When Mo2AlSiGe2 in Amm2 is calculated with optB88-vdW (remark: doubtful: it includes the strain energy of another functional's geometry), the energy of mixing from MoAlGe and MoSiGe in the I4mm structure is -17.44 meV/atom.